When YPtInAl4 intermetallic (P4/mmm) is calculated with SevenNet-l3i5 (machine-learned potential), the B0 is 93 GPa.